Simulation summary

TaNb2C2 [P4/mbm, tetragonal]
functional: AM05
electronic density of states near the Fermi level (within about 0.4 eV): 0.429 states/eV per atom
energy relative to the composition-weighted average of Nb3C2 and Ta3C2 in their P4/mbm forms: -6.507 meV/atom

BaMgGa3 [F222, orthorhombic]
functional: GGA-PBEsol
electronic density of states near the Fermi level (within about 0.4 eV): 0.353 states/eV per atom